According to r2SCAN meta-GGA, CaMg2Ag (Cmcm, #63) has a states at the Fermi level per eV per atom of its element (Ca 3d) of 0.66 and a states at the Fermi level per eV per atom of its element (Ag 4d) of 0.026.